[PBEsol] MAX-phase InZr2N, neutral missing N atom: change of the net moment by a vacancy = 0.00 μB
[r2SCAN+rVV10] trigonal Pb2TeCl2 (P-3m1, No. 164): shear modulus = 14 GPa, Young's modulus = 38 GPa
[r2SCANh] MnIn15Sb8P8 (C2): volume = 30 Å³ per atom
[r²SCAN] SmMn2Ge2 (I4/mmm): density = 7.23 g/cm³, energy above competing phases = -111 meV/atom, states at Fermi level = 0.47 per eV per atom
[r²SCAN] cubic AlPtGe (F-43m, No. 216): density = 9.40 g/cm³, energy above competing phases = 55 meV/atom, cohesive energy = 5.07 eV/atom, states at Fermi level = 0.34 per eV per atom
[r²SCAN] trigonal Ti2ZrO6 (P-31m, No. 162): bulk modulus = 223 GPa
[r²SCAN] orthorhombic LaP3O9 (C2221, No. 20): theoretical band gap = 5.5 eV
[r²SCAN] cubic Ga3Fe13 (Pm-3m, No. 221): formation energy = -0.1 eV per atom
[HSE06] NaSrBr3 (Cmcm): theoretical least direct gap = 5.32 eV, theoretical band gap with spin-orbit coupling = 5.22 eV
[r²SCAN] Ca2Pt4AlSi3 (P-4m2): volume = 18 Å³ per atom
[HSE06] triclinic Ag16Cd7Ge8WTe8Se24 (P1, No. 1): theoretical band gap = 0.5 eV
[r²SCAN] triclinic W7Sn8AgO32 (P1, No. 1) (remark: the magnetic order is undecided): largest atomic moment = 0.12 μB, magnetisation = 0.02 T